Calculated properties

Formula	System	Functional	Remark	Theoretical tensile strength (peak normal stress) [GPa]
ideal fcc Cu crystal	loaded normal to the (513) plane at 0 K, laterally constrained and unsheared, in its minimal cell (no slip allowed)	r²SCAN	not checked against measurements	22.4